Simulation summary

PBEsol ΔSCF on r2SCAN geometries predicts that Si on Hf's site next to a vacancy of O in HfSiO4 [I41/amd] (charge -2, atom: Hf with 7 O at 2.03 to 2.34 Å, 2.2 Å from the defect) (remark: such values missed their lab check, which had only other elements; the frozen core may make Hf's shifts 10 to 20% too large) has a binding-energy shift of the Hf 4f photoemission peak from its position in the defect-free material of -1.17 eV.